Computed values

| compound | method | remark | reaction energy for separately adsorbed reactants and products [eV] |
|---|---|---|---|
| CH2CH(CH2)O* + O* → CH2CH(CH)O* + OH* step on the (211) surface of Ir | r2SCAN+rVV10//rev-vdW-DF2 | not checked against measurements | -0.37 |
| CH2NH* → CHNH* + H* on Al/Co-terminated CoAl(110) | rev-vdW-DF2 | not checked against measurements | -0.50 |